rev-vdW-DF2 run on atomic I adsorbed on Si-terminated tetragonal WSi2(112) precovered with 18.5 W per nm², 1.24 nm² cell (remark: this method missed its lab check on clean surfaces; the layer is metastable) finished: adsorption energy E_ads (negative = bound) = -4.41 eV, shift in adsorption energy vs. the clean surface (positive if weaker) = -1.66 eV
rev-vdW-DF2 run on chd adsorbed on Ru(0001) precovered with 2.5 acac per nm², 1.59 nm² cell, acac: acetylacetonate, chd: 1,3-cyclohexadiene (remark: this method missed its lab check on clean surfaces) finished: adsorption energy E_ads (negative = bound) = -1.36 eV
optB88-vdW//rev-vdW-DF2 run on Al(CH3CH(CH2)CH3)3 adsorbed on Al/Sc-terminated Al3Sc(111) precovered with 6.9 Br per nm², 2.03 nm² cell (remark: the same calculation in rev-vdW-DF2 missed its lab check on clean surfaces) finished: adsorption energy E_ads (negative = bound) = -1.07 eV
rev-vdW-DF2 run on Al(CH3CH(CH2)CH3)3 adsorbed on Al/Ni-terminated NiAl(110) precovered with 1.8 PF3 per nm², surface cell area 1.64 nm² (remark: this method missed its lab check on clean surfaces; an adsorbed state may be short-lived) finished: adsorption energy E_ads (negative = bound) = -1.48 eV
RPBE//rev-vdW-DF2 run on atomic I adsorbed on Si-terminated IrSi(011) (axes b < a < c) precovered with 7.6 Si per nm², surface cell area 1.57 nm² (remark: the same calculation in rev-vdW-DF2 missed its lab check on clean surfaces; the surface itself rearranges) finished: adsorption energy E_ads (negative = bound) = -2.09 eV, shift in adsorption energy vs. the clean surface (positive if weaker) = 0.05 eV
rev-vdW-DF2 run on Ru(CO)4 adsorbed on Ru/Si-terminated CsCl-type RuSi(110) precovered with 4.1 CO per nm², surface cell area 0.97 nm² (remark: this method missed its lab check on clean surfaces; it may split as it lands) finished: adsorption energy E_ads (negative = bound) = -3.11 eV, shift in adsorption energy vs. the clean surface (positive if weaker) = 0.23 eV
r²SCAN+rVV10 run on NO on a free-standing WS₂ monolayer, molecularly adsorbed at 0.72 per nm² (remark: not checked against measurements) finished: adsorption energy (negative if bound) = -0.13 eV
rev-vdW-DF2//r²SCAN+rVV10 run on MoO2Cl2 adsorbed on InP(100)-(2×2), ending in P dimers with one H each, coverage 0.72 per nm², intact (remark: not checked against measurements) finished: adsorption energy (negative if bound) = -0.99 eV
RPBE//rev-vdW-DF2 run on CH₃CHCHC(CH₃)O adsorbed on the Al/Ru termination of RuAl(110) (remark: the same calculation in rev-vdW-DF2 missed its lab check) finished: adsorption energy E_ads (negative = bound) = -0.85 eV, formation energy w.r.t. CH₄(g) + H₂O(g) + H₂(g) = 5.11 eV
rev-vdW-DF2 run on CF₂(ads) on clean Cu(110), molecularly adsorbed at 0.93 per nm² (remark: the same calculation in r2SCAN+rVV10 missed its lab check) finished: adsorption energy (negative if bound) = -1.80 eV
rev-vdW-DF2//r²SCAN+rVV10 run on EtOH adsorbed on fluorinated bixbyite Y2O3(111), with 9.3 F per nm², molecularly adsorbed at 0.52 per nm² (remark: not checked against measurements; one of several forms of this termination) finished: adsorption energy (negative if bound) = -0.92 eV
r²SCAN+rVV10 run on aniline adsorbed on bare Si(111), with adatoms and rest atoms (2×2), coverage 0.65 per nm², intact (remark: this method missed its lab check) finished: adsorption energy (negative if bound) = -1.24 eV
RPBE//rev-vdW-DF2 run on Cl/CoSi₂(111) (adatom, Si-terminated surface, preadsorbed Co at 5.4 nm⁻²), surface cell area 1.12 nm² (remark: the same calculation in rev-vdW-DF2 missed its lab check on clean surfaces) finished: adsorption energy E_ads (negative = bound) = -2.94 eV, shift in adsorption energy vs. the clean surface (positive if weaker) = -0.20 eV
r²SCAN+rVV10 run on iPrOH adsorbed on hydroxylated wurtzite ZnO(0001), with 5.6 bridging OH per nm², molecularly adsorbed at 0.92 per nm² (remark: not checked against measurements; the slab has an unscreened polarization field; at best metastable, as a reacted form is lower in r2SCAN+rVV10; a bond of the surface opens) finished: adsorption energy (negative if bound) = -1.32 eV
RPBE//rev-vdW-DF2 run on CH3OH adsorbed on Mo(321) precovered with 7.2 Cl per nm², 1.11 nm² cell (remark: the same calculation in rev-vdW-DF2 missed its lab check on clean surfaces) finished: adsorption energy E_ads (negative = bound) = -0.12 eV, shift in adsorption energy vs. the clean surface (positive if weaker) = 0.33 eV
optB88-vdW//rev-vdW-DF2 run on atomic I adsorbed on Si-terminated C54-TiSi2(111) precovered with 3.7 N(CH3)2 per nm², surface cell area 1.36 nm² (remark: the same calculation in rev-vdW-DF2 missed its lab check on clean surfaces) finished: adsorption energy E_ads (negative = bound) = -2.34 eV, shift in adsorption energy vs. the clean surface (positive if weaker) = 0.10 eV
r²SCAN+rVV10//rev-vdW-DF2 run on HI adsorbed on Rh(111) precovered with 3.0 CH2CHCH2 per nm², 1.01 nm² cell (remark: the same calculation in rev-vdW-DF2 missed its lab check on clean surfaces; an adsorbed state may be short-lived; the slab's lower magnetic state isn't used) finished: adsorption energy E_ads (negative = bound) = -0.77 eV, shift in adsorption energy vs. the clean surface (positive if weaker) = 0.12 eV
RPBE-D3//r²SCAN+rVV10 run on SiF4 adsorbed on GaN(0001), with NH2 on three in four of the top Ga atoms and NH3 on the rest, coverage 0.95 per nm², intact (remark: not checked against measurements; the slab has an unscreened polarization field) finished: adsorption energy (negative if bound) = -0.25 eV
ωB97M-V//r²SCAN+rVV10 run on ZrCl₄ on clean sphalerite-structure ZnS(110), molecularly adsorbed at 0.82 per nm² (remark: the same calculation in r2SCAN+rVV10 missed its lab check) finished: adsorption energy (negative if bound) = -1.42 eV
ωB97M-V//r²SCAN+rVV10 run on pyridine adsorbed on α-cristobalite SiO2(101) with 4.9 Si-H per nm², molecularly adsorbed at 0.61 per nm² (remark: not checked against measurements) finished: adsorption energy (negative if bound) = -0.40 eV
optB88-vdW//rev-vdW-DF2 run on IrF₆ adsorbed on Ir(211) already carrying 3.7 B adatoms per square nanometre, surface cell area 1.09 nm² (remark: the same calculation in rev-vdW-DF2 missed its lab check on clean surfaces) finished: adsorption energy E_ads (negative = bound) = -4.44 eV
RPBE//rev-vdW-DF2 run on Ni(tmeda)Cl2 adsorbed on Ni/Si-terminated NiSi(111) precovered with 7.8 Ni per nm², 1.54 nm² cell, tmeda: tetramethylethylenediamine (remark: the same calculation in rev-vdW-DF2 missed its lab check on clean surfaces; an adsorbed state may be short-lived; it may split as it lands; may be bound too weakly, as this method favours another spin) finished: adsorption energy E_ads (negative = bound) = -0.96 eV
r²SCAN+rVV10 run on hexafluoroacetylacetone (enol) adsorbed on fluorinated rutile SnO2(110), with 4.7 terminal F and 4.7 bridging F per nm², molecularly adsorbed at 0.78 per nm² (remark: not checked against measurements; the gap nearly closes, so it's sensitive to the cell and method; depends on the slab's thickness) finished: adsorption energy (negative if bound) = -0.70 eV
RPBE//rev-vdW-DF2 run on Al(C2H5)2(acac) adsorbed on Al-terminated Ni2Al3(10-11), acac: acetylacetonate (remark: the same calculation in rev-vdW-DF2 missed its lab check) finished: adsorption energy E_ads (negative = bound) = -0.80 eV, E_form using solid Al and CH₄, H₂O and H₂ gases as references = 6.92 eV
rev-vdW-DF2 run on Si2H6 adsorbed on Si-terminated tetragonal MoSi2(112) precovered with 16.9 F per nm², 1.24 nm² cell (remark: this method missed its lab check on clean surfaces; the surface itself rearranges; the layer has a lower arrangement that the search missed; may include a further rebuilding of the surface) finished: adsorption energy E_ads (negative = bound) = -0.30 eV, shift in adsorption energy vs. the clean surface (positive if weaker) = 0.08 eV
rev-vdW-DF2//r²SCAN+rVV10 run on Hf(NMe2)4 adsorbed on GaAs(110), with one OH on each top Ga and one H on each top As, coverage 0.74 per nm², intact (remark: not checked against measurements; the surface is metastable, as it has a lower form; at best metastable, as a reacted form is lower in r2SCAN+rVV10; a bond of the surface opens) finished: adsorption energy (negative if bound) = -1.61 eV
RPBE//rev-vdW-DF2 run on SiCl₃CH₃ on the (0001) surface of cobalt (remark: the same calculation in rev-vdW-DF2 missed its lab check) finished: adsorption energy E_ads (negative = bound) = 0.39 eV, formation energy relative to CH₄(g), SiH₄(g), HCl(g) and H₂(g) = -1.57 eV
optB88-vdW//rev-vdW-DF2 run on AlH(CH₃)₂ on dmap-covered Al-terminated θ-CuAl₂(001) (2.2 dmap per nm²), 1.83 nm² cell, dmap: 1-dimethylamino-2-propoxide (remark: the same calculation in rev-vdW-DF2 missed its lab check on clean surfaces; the layer rearranges into a higher form than its reference, and a lower one may exist) finished: adsorption energy E_ads (negative = bound) = -1.51 eV
ωB97M-V//r²SCAN+rVV10 run on adsorbed SiHCl₃ on hydroxylated bixbyite-type In₂O₃(111), 3.4 bridging OH/nm², molecularly adsorbed at 0.56 per nm² (remark: not checked against measurements) finished: adsorption energy (negative if bound) = -1.53 eV
RPBE-D3//r²SCAN+rVV10 run on SiMe2(NMe2)2 adsorbed on fluorinated rutile TiO2(110), with 5.2 terminal F and 5.2 bridging F per nm², coverage 0.87 per nm², intact (remark: not checked against measurements; the gap nearly closes, so it's sensitive to the cell and method; depends on the slab's thickness; the surface is metastable, as it has a lower form) finished: adsorption energy (negative if bound) = -1.26 eV
HSE06-D3//r²SCAN+rVV10 run on BCl₃ on rutile GeO₂(110) with a fluorinated surface of 5.6 terminal and 5.6 bridging F per nm², molecularly adsorbed at 0.93 per nm² (remark: not checked against measurements; depends on the slab's thickness; at best metastable, as a reacted form is lower in r2SCAN+rVV10) finished: adsorption energy (negative if bound) = -0.39 eV
r²SCAN+rVV10//rev-vdW-DF2 run on adsorbed SiH₄ on the Ni-terminated δ-phase Ni₂Si(100) slab (lattice parameters b < a < c) with a preadsorbed Si coverage of 13.4 nm⁻², surface cell area 1.05 nm² (remark: the same calculation in rev-vdW-DF2 missed its lab check on clean surfaces) finished: adsorption energy E_ads (negative = bound) = -0.29 eV